Computed values

Within r2SCAN+D3(BJ)-ATM, a neutral La monovacancy (V_La) (site 2 of 2) in ScLa3O6 (Amm2) (30-atom cell, from the pure elements) is found to have a formation energy of 13.8 eV. A neutral native Ba interstitial (Ba_i) in Sn3GaMg4Ba2 (P-4m2) (30-atom cell, from the pure elements) was studied in r2SCAN+SOC (remark: doubtful: it includes the strain energy of another functional's geometry), where its formation energy equals 1.7 eV. Within TM, a neutral N interstitial (N_i) in Pd2PtBa (C2/m) (36-atom cell) is found to have a N(E) within ~0.4 eV of E_F of 0.616 states/eV per atom. Within vdW-DF-cx, CoCu2Al3 (P3m1) (remark: doubtful: it includes the strain energy of another functional's geometry) is found to have a formation enthalpy of -0.1 eV/atom. A neutral Y monovacancy (V_Y) in GaY3N (Pm-3m) (40-atom cell, from the pure elements) was studied in revTPSS (remark: doubtful: it includes the strain energy of another functional's geometry), where its formation energy equals 2.2 eV. Within r2SCAN meta-GGA, Ga substituting for Si (next to 4 Ge, 1 Mo, 1 Si and 4 W) in WMoGeSi3 (P4mm) (1 in 12) is found to have a ΔE_sub of 0.4 eV. Within r2SCAN meta-GGA, the Mn3Cd2O8 (110) surface (C2/m) (15.1 Å film) (remark: not the ground state) is found to have a surface energy of 1.2 J/m^2. Within r2SCAN meta-GGA, a neutral native As interstitial (As_i) in Ga8As7Sb (P3m1) (48-atom cell, from the pure elements) is found to have a formation energy of 3.0 eV. A neutral Ag antisite on the Ta site (Ag_Ta) in Al3AgTa2 (P6_3/mmc) (36-atom cell) was studied in HSE06 hybrid DFT, where its N(E) within ~0.4 eV of E_F equals 0.254 states/eV per atom. the Pt6Rh2Ru (010) surface (C2/m) (7.7 Å film) was studied in HSE06 hybrid DFT, where its electron work function equals 5.5 eV. Within BEEF-vdW, Ir on the Co site (Ir_Co) (site 1 of 3) in Al6Co5Ru (C2/m) (1 in 15) is found to have a N(E) within ~0.4 eV of E_F of 0.329 states/eV per atom. Within DFT (PBEsol), a neutral Ga antisite on the P site (Ga_P) in Ga2In2PAs3 (P3m1) (32-atom cell, from the pure elements) (remark: doubtful) is found to have a formation energy of 1.6 eV. Within r2SCAN meta-GGA, the (110) surface of HfZr3VN5 (I4mm) (9.0 Å film) (remark: not the ground state) is found to have a magnetic moment of 0.2 μ_B/atom. Within HSE06 hybrid DFT, YSc3C2S2 (P3m1) is found to have a computed widest band gap in the vicinity of the Fermi level of 0.508 eV and a computed HOMO-LUMO energy gap ΔE_HL of 0.508 eV. A neutral Xe interstitial (Xe_i) in SnAgCsCl6 (P312) (27-atom cell) was studied in HSE06 hybrid DFT, where its computed widest band gap in the vicinity of the Fermi level equals 3.744 eV and its computed HOMO-LUMO energy gap ΔE_HL equals 3.744 eV. AlZnAsS (R3m) was studied in DFT-LDA (remark: doubtful: it includes the strain energy of another functional's geometry), where its formation enthalpy equals -0.7 eV/atom. Within r2SCAN meta-GGA, W substituting for Cr in Ti2CrPt9 (P4/mmm) (1 in 4) is found to have a lattice parameter a of 3.919 angstrom, a lattice constant c of 11.76 angstrom, an average distance from the impurity site to the 12 nearest atoms of 2.758 angstrom and a volume change per atom of 0.339 %. As on the Se site (As_Se) in VMo3S6Se2 (Imm2) (1 in 4) was studied in DFT-LDA (remark: doubtful: it includes the strain energy of another functional's geometry), where its ΔE_sub equals 1.5 eV. Within MS-PBEl, the (110) surface of HfGe (Cmcm) (10.4 Å film) (remark: doubtful: it includes the strain energy of another functional's geometry) is found to have a surface energy of 2.2 J/m^2. CaAl2B2O7 (R-3c) was studied in BEEF-vdW (remark: doubtful: it includes the strain energy of another functional's geometry), where its formation enthalpy equals -2.9 eV/atom. Within r2SCAN+D3(BJ)-ATM, Sc on the Nb site (Sc_Nb) (14-fold site) in Mo3W2Nb4 (P-3m1) (1 in 16) (remark: doubtful: the average over energy may be far from the value at the Fermi level itself, and can even change the other way) is found to have a N(E) within ~0.4 eV of E_F of 0.651 states/eV per atom. Within AM05, Hf on the Sc site (Hf_Sc) in MnScAsO (P4/nmm) (1 in 8) (remark: doubtful: it includes the strain energy of another functional's geometry) is found to have a ΔE_sub of 0.5 eV. Within rev-vdW-DF2, a (101)-oriented film of In4CuNi (about 7 Å thick ({111} on the underlying cubic axes), with Al for the outermost In) is found to have an electron work function of 4.2 eV. Within HSE06 hybrid DFT, Ru on the Cu site (Ru_Cu) in cuprite dicopper oxide (1 in 16) (remark: doubtful: it includes the strain energy of another functional's geometry) is found to have a ΔE_sub of 1.8 eV.